First-principles data

When the (101) facet of Al5Rh4Ru (P4/mmm, tetragonal) (11.7 Å film) is calculated with r²SCAN+SOC (remark: doubtful: it includes the strain energy of another functional's geometry), the surface energy σ is 2.9 J/m2.

We ran r²SCAN on the (100) facet of Cl2LiRb (Cmcm, orthorhombic) (6.1 Å film) and found that its surface energy σ is 0.3 J/m2.

When the (100) surface of Ca2Zn3 (Immm) (4.4 Å film) is calculated with PET-OMAD-S (machine-learned potential), the surface energy σ is 0.8 J/m2.

When the (010) facet of Ba2FN2 (C2/c, monoclinic) (8.2 Å film) is calculated with PET-MAD-S 1.6 (machine-learned potential), the surface energy σ is 0.6 J/m2.

We ran HSE06 on the (110) facet of CoHfNiZr (Amm2, orthorhombic) (5.0 Å film) (remark: doubtful: it includes the strain energy of another functional's geometry) and found that its surface energy σ is 1.9 J/m2.

When the (100) facet of Ag3Cl4Li (I-42m, tetragonal) (5.8 Å film) is calculated with r²SCAN, the surface energy σ is 0.3 J/m2.

When the (111) facet of CNi6Zn2 (Fm-3m, cubic) (8.3 Å film) is calculated with r²SCAN+rVV10, the surface energy σ is 2.5 J/m2.

We ran WC on the (100) facet of MoO6V2 (P4_2/mnm, tetragonal) (9.3 Å film) (remark: doubtful: it includes the strain energy of another functional's geometry) and found that its surface energy σ is 1.0 J/m2.

We ran CHGNet 0.3.0 (machine-learned potential) on the (0001) facet of N3RhSr3 (P6_3/m, hexagonal) (5.3 Å film) and found that its surface energy σ is 0.2 J/m2.

We ran r²SCAN on the (100) facet of CaO2 (Pna2_1, orthorhombic) (14.0 Å film) and found that its surface energy σ is 1.3 J/m2.

When the (10-10) facet of CGaV2 (P6_3/mmc, hexagonal) (5.0 Å film) is calculated with rev-vdW-DF2 (remark: doubtful: it includes the strain energy of another functional's geometry), the surface energy σ is 2.9 J/m2.

When the (100) surface of KLi2SbSe4 (I-42m) (3.5 Å film) is calculated with HSE06, the surface energy σ is 0.2 J/m2.